{"formula": "hexagonal Ba₃NbN₃ (barium niobium nitride)", "sg": "P6₃/m, No. 176", "xc": "r2SCAN+rVV10", "net moment [μB/atom]": 0.0}